At the LAK level, hcp Ca (at the r2SCAN equilibrium geometry) shows a ballistic-limit conductance per cross-sectional area, current crossing the (0001) plane of 0.501 ×10¹⁵ S/m², a ballistic-limit conductance per cross-sectional area, current crossing the (10-10) plane of 0.454 ×10¹⁵ S/m², a ballistic-limit conductance per cross-sectional area, current crossing the (11-20) plane of 0.457 ×10¹⁵ S/m² and a ballistic-limit conductance per cross-sectional area, current crossing the (10-11) plane of 0.479 ×10¹⁵ S/m². At the RPBE//rev-vdW-DF2 level, the reaction SiF2I* → SiF2* + I* on Co/Si-terminated CoSi(100) shows a transition-state energy relative to the adsorbed reactant of 0.14 eV.